DFT results

1. Tl$_4$STe in P-1: HSE06 hybrid DFT computed band gap 0.0 eV
2. YMnGe, thin (001)-oriented layer, about 14 Å thick (on the ordered crystal's own axes): HISS (remark: doubtful) work function 2.8 eV
3. Rh$_4$Co in C2/m, (100) surface, 11.4 Å film: EV93 magnetic moment 0.5 μB per atom
4. SrCrMn2F8(100) surface in Cmmm, 10.5 Å thick film: r2SCAN+rVV10 (remark: not the ground state) ionization energy 3.7 eV
5. W$_2$Co$_3$Ni$_3$ in R32, (10-10) surface, 3.9 Å film: r2SCAN+rVV10 density of states within about 0.2 eV of the Fermi level 0.827 states/eV per atom, spin polarisation near the Fermi level -19.90 %, largest spin moment on one atom 1.846 μB
6. PrCoGe in P4/nmm: DFT (PBEsol) (remark: doubtful: the cells may be in different spin or electronic states, so their differences needn't come from the stated change) spin polarisation near the Fermi level 81.24 %
7. Ti$_8$CN$_4$ in R-3m, neutral titanium-site vacancy (4-fold site), 26-atom cell, from the pure elements: r2SCAN+D3(BJ) formation energy 4.5 eV
8. VW4Si3 in I4/mcm, (101) surface, 8.6 Å film: HSE06 hybrid DFT (remark: doubtful: it includes the strain energy of another functional's geometry) surface energy 2.6 J/m²
9. CoCuSn$_4$ in P4/mmm, (101) surface, 14.4 Å film: DFT-LDA (remark: doubtful: it includes the strain energy of another functional's geometry) surface energy 0.8 J/m²
10. SrHfZr$_2$N$_4$ in R3m, neutral strontium-site vacancy, 32-atom cell: r2SCAN meta-GGA mean outward shift of the defect site's first shell of neighbours 0.083 Å, largest shift of a host atom 0.091 Å
11. Zr2TiO6 in P42/mnm, (100) surface, 9.5 Å film: DFT (PBEsol) electron affinity 4.6 eV
12. TaAsTe in Immm, (001) surface, 19.3 Å film: r2SCAN+SOC density of states within about 0.2 eV of the Fermi level 0.531 states/eV per atom